DFT results

With MS0, we obtain for Cu-site Sb in ilmenite-type CuVO3 (#148) (1 out of 8) (remark: doubtful: it includes the strain energy of another functional's geometry) a ΔE_sub of 0.07 eV. With revTPSS, we obtain for Zn-site Sc in InGaZnO4 (#160) (1 out of 4) (remark: doubtful: it includes the strain energy of another functional's geometry) a ΔE_sub of -4.01 eV.